Calculated properties

FeSi-type RuSi (P213)
functional: G₀W₀@r2SCAN (with r2SCAN's spin-orbit coupling added)
theoretical minimum direct band gap (G0W0+SOC): 0.48 eV
theoretical minimum direct gap minus fundamental gap from G0W0 with spin-orbit coupling: 0.11 eV

AgMg<sub>2</sub>InS<sub>4</sub> (Pmn2<sub>1</sub>, no. 31)
functional: G₀W₀@r2SCAN (with r2SCAN's spin-orbit coupling added)
theoretical minimum direct band gap (G0W0+SOC): 3.29 eV
theoretical minimum direct gap minus fundamental gap from G0W0 with spin-orbit coupling: 0.00 eV

PdSO3 (C2/m)
functional: G₀W₀@r2SCAN (with r2SCAN's spin-orbit coupling added)
theoretical minimum direct band gap (G0W0+SOC): 2.91 eV
theoretical minimum direct gap minus fundamental gap from G0W0 with spin-orbit coupling: 0.35 eV

CsAsSe3 (P21)
functional: G₀W₀@r2SCAN (with r2SCAN's spin-orbit coupling added)
theoretical minimum direct band gap (G0W0+SOC): 2.43 eV
theoretical minimum direct gap minus fundamental gap from G0W0 with spin-orbit coupling: 0.01 eV